Within PBEsol ΔSCF on r²SCAN+rVV10 geometries, a surface W atom (bonded to 10 W, and to Cl and Zr of the adsorbate; 0.1 Å above the adsorbate-free surface's top heavy atom; one of 4 alike) beside intact adsorbed ZrCl4 on bare W(110) (coverage 0.88 per nm²) (remark: its lab check passed, but had no case like this; partly dissociated, with a bond stretched by over 18%) is found to have a core-level W 4f7/2 binding energy (from the Fermi level, calibrated to one measured line) of 31.27 eV and a core-level W 4f7/2 binding-energy shift (relative to the substrate's own line) of -0.12 eV.